Q: What does PBE0-D3(BJ)//ωB97X-D3(BJ) give for the gas-phase dissociative electron attachment e⁻ + ZnEtI → ZnEt⁻ + I (remark: not checked against measurements)?
A: The 0 K thermochemical threshold energy is 2.72 eV.

Q: What does PBEsol on rescaled r2SCAN geometries give for a free-standing 0.48 nm diameter [100] nanowire of TiN (Fm-3m) (8 atoms per repeat, as Ti4N4, 300 K, current along the wire) (remark: not checked against measurements)?
A: The ballistic conductance at -0.2 eV relative to the Fermi level is 3.00 G₀, the ballistic conductance at -0.1 eV relative to the Fermi level is 3.00 G₀, the ballistic conductance at +0.1 eV relative to the Fermi level is 3.01 G₀ and the ballistic conductance at +0.2 eV relative to the Fermi level is 3.47 G₀.

Q: What does PBE0-D3(BJ)/SMD//B3LYP-D4 give for the aqueous-phase oxidation of Ga(OH)<sub>2</sub>(H<sub>2</sub>O)-AsH<sub>2</sub> (a model cluster for GaAs) with H<sub>2</sub>O<sub>2</sub> at the Ga-As bond (microsolvated by 2 additional H2O, c(etchant) = 1 mol/L, oxidation in multiple steps) (remark: this method missed its lab check; B3LYP-D4 and ωB97M-V disagree, so the saddle may be misplaced; the metal has fewer neighbors than in many solids, so may react far more easily than its film; the metal may hold too few waters; ωB97M-V's barriers on metals are below measured ones)?
A: The Gibbs free energy of activation ΔG‡ at 25 °C for the greatest climb from the reactants or any previously reached minimum is 88.2 kJ mol⁻¹ and the base-10 logarithm of the per-bond Eyring rate in s⁻¹ at 25 °C and an etchant concentration of 1 mol L⁻¹ is -2.7.

Task: estimate the r2SCAN-D4//ωB97X-D3(BJ) result for the gas-phase dissociation GaMe2(OH2) → GaMe(OH2) + CH3 (remark: not checked against measurements).
Answer: bond dissociation energy (BDE) at 0 K 1.52 eV

Q: What does B2GP-PLYP-D3(BJ)//ωB97X-D3(BJ) give for gaseous AsO2Cl (name: chlorodioxoarsenic) (remark: not checked against measurements)?
A: The first vertical ionization energy is 12.21 eV, the adiabatic ionisation energy is 11.63 eV, the EA (vertical) is 1.34 eV, the AEA is 2.95 eV and the negative-ion vertical detachment energy is 3.91 eV.

Task: estimate the r²SCAN result for interstitial F next to interstitial H in diamond-cubic Ge (Fd-3m) (at the measured lattice, charge 0, C3v symmetry) (remark: the structure may be metastable in r2SCAN).
Answer: minimum H-Ge bond distance at the defect in the 64-site cell with one k-point 1.557 Å, d(F–Ge) at the defect (64-atom host supercell, 1 k-point) 1.894 Å and net spin magnetic moment 0 μ_B

Task: estimate the HSE06 on r2SCAN geometries result for an O atom (bonded to 2 In and 2 Zn; 3.11 Å from the defect) at an O vacancy (charge 0; the missing O was bonded to 3 In and 1 Zn; nearest metals In at 1.7 Å, In at 2.1 Å, Zn at 2.4 Å, In at 2.7 Å and Zn at 3.1 Å) in amorphous multicomponent oxide with In, Ga and Zn cations in a mole ratio of 4:2:3 (remark: such values missed their lab check; a learned potential made the glass; it may ionize in a larger cell).
Answer: ¹⁷O quadrupolar coupling constant C_Q 2.49 MHz

Task: estimate the DD-PBE0 result for substitutional N at the O site in amorphous InGaZnO<sub>4</sub> (site mean, E<sub>F</sub> set to the CBM, μ values = ½E(N<sub>2</sub>) and ½E(O<sub>2</sub>)) (remark: a learned potential made the glass; not checked against measurements, and a related check on crystals missed; a single hole may be bound too weakly).
Answer: formation energy in charge state 0 4.72 eV

Task: estimate the HSE06 on r2SCAN geometries result for Si_i at the 90° C-core Shockley partial in the basal plane of SiC (P6<sub>3</sub>mc, no. 186) (4H polytype, Burgers vector 1/3⟨1-100⟩, line along ⟨11-20⟩, glide plane (0001), core structure: glide set, with the double-period reconstruction, one defect per 12.3 Å of line) (remark: not checked against measurements).
Answer: ground-state charge of the core-segregated defect with E<sub>F</sub> at the middle of the band gap 1 e, most stable charge state in the bulk with the Fermi level at mid-gap 2 e, +2/+1 charge-state transition energy at the dislocation core, referenced to the bulk valence band edge 0.99 eV, +1/0 charge-state transition energy at the dislocation core, referenced to the bulk valence band edge 1.68 eV, 0/-1 charge-state transition energy at the dislocation core, referenced to the bulk valence band edge 2.22 eV and -1/-2 charge-state transition energy at the dislocation core, referenced to the bulk valence band edge 2.56 eV

Q: What does r²SCAN give for an ordered alloy with Ga on 1 of 2 Al sites in AlN (P63mc) (wurtzite structure, neutral AlGaN2 cell of symmetry P3m1, Ga fills whole (0001) planes, in tension along [0001], other stresses relaxed)?
A: The transverse strain perpendicular to the loading direction and to [2-1-10] at 15% tensile strain is -1.2 %, the transverse strain perpendicular to the loading direction and to [2-1-10] at 16.2% tensile strain is -1.1 % and the transverse strain perpendicular to the loading direction and to [2-1-10] at 17.5% tensile strain is -1.0 %.

Q: What does DD-r2SCAN give for a N interstitial defect (N<sub>i</sub>) in monoclinic HfO<sub>2</sub> (total magnetic moment 0 μB for q = +1 and 1 μB for q = 0, metastable configuration at q = 0) (remark: depends on the cell's size; from an extrapolated curve; such values missed their lab check)?
A: The relaxation energy in charge state 0, from the equilibrium geometry of charge state +1 is 0.79 eV and the Huang–Rhys factor in charge state 0, starting from the geometry of charge state +1 is 20.

Task: estimate the ωB97M-V/C-PCM//B3LYP-D4 result for breaking of the Si–O bond in the SiO<sub>2</sub> model compound Si(OSiH<sub>3</sub>)F<sub>2</sub>-OSiH<sub>3</sub> by HF combined with ethanoic acid under aqueous conditions (3 additional explicit water molecules, 1 M preassociated etchant, associative pathway) (remark: this method missed its lab check).
Answer: Gibbs free energy of activation ΔG‡ at 25 °C for the greatest climb from the reactants or any previously reached minimum 56.1 kJ mol⁻¹ and log₁₀(k<sub>TST</sub>/s⁻¹) per bond (25 °C, [preassociated etchant] = 1 M) 3.0

Task: estimate the r²SCAN result for O-deficient, Sc-doped monoclinic Hf<sub>0.5</sub>Zr<sub>0.5</sub>O<sub>2</sub> (P21/c), 6.25% of cation sites holding Sc and 1.56% of O sites empty for charge neutrality (ε<sub>xx</sub> = ε<sub>yy</sub> = +3% referred to the polar phase's (001) plane, this phase's own lowest-energy orientation, one SQS realization, Hf<sub>15</sub>Zr<sub>15</sub>Sc<sub>2</sub>O<sub>63</sub>) (remark: not checked against measurements).
Answer: relative energy with respect to the ferroelectric Pca2_1 film -117.0 meV per formula unit

Task: estimate the r2SCAN+rVV10 result for a Cl atom (in Cl2Mo; bonded to Mo, and to Cu of the surface; one of 2 alike) of the adsorbed product of the step MoCl3* → MoCl2* + Cl* (earlier: MoCl5 dissociates at its bond to Cl, then the fragment gives Cl to the face) on bare Cu(111) surface (θ = 1.14 nm⁻²) (remark: the product may have lower forms).
Answer: Cl–Mo bond length 2.36 Å, adsorbate–substrate bond distance d(Cl–Cu) 2.48 Å and height h above the top non-H atom of the adsorbate-free slab 2.6 Å

Task: estimate the r2SCAN-D4/SMD//B3LYP-D4 result for aqueous Si-C bond breaking with water as the reactant (Si(CH<sub>2</sub>SiH<sub>3</sub>)F<sub>2</sub>-CH<sub>2</sub>SiH<sub>3</sub> cluster for SiC or SiCO) (+3 explicit H2O, pure H2O, direct, no adduct) (remark: this method missed its lab check; the change with temperature is unreliable).
Answer: log10(k<sub>Eyring</sub>/s⁻¹) per bond at 80 °C in pure water -11.1 and log10(k<sub>Eyring</sub>/s⁻¹) per bond at 160 °C in pure water -8.3

Task: estimate the transition-state theory on ωB97M(2)//PBE0-D3(BJ) result for the gas-phase reaction Ti(C5Me5)(OMe)3 + H2 → Ti(C5Me5)H(OMe)2 + MeOH (remark: not checked against measurements).
Answer: base-10 logarithm of the per-molecule reaction rate in s⁻¹ at 200 °C and p(co-reactant) = 100 Pa -11.0, base-10 logarithm of the per-molecule reaction rate in s⁻¹ at 300 °C and p(co-reactant) = 100 Pa -8.5 and base-10 logarithm of the per-molecule reaction rate in s⁻¹ at 400 °C and p(co-reactant) = 100 Pa -6.7